Calculated properties

compound & symmetry & system & theory & computed band-gap energy [eV] & experiment \\
\hline
zinc telluride & No. 181 & -3.6% biaxial strain in the (11-20) plane, other dimensions held & GW (G₀W₀@r2SCAN) & 1.60 & unstrained ZnTe (zincblende, F-43m): band gap = 2.3 eV \\